monoclinic ZrO2 [P21/c], Ga on Zr's site next to Sc on Zr's site, charge -1, spin 1/2, about C1 symmetry, nucleus: Zr with 7 O at 2.05 to 2.29 Å, 4.75 Å from the atom with the most spin / HSE06 hybrid DFT (remark: this charge is never the stable one; the isotropic part is numerically unsure by about 3 MHz; the isotropic part lacks core polarization) / isotropic hyperfine parameter a for zirconium-91 -0.66 MHz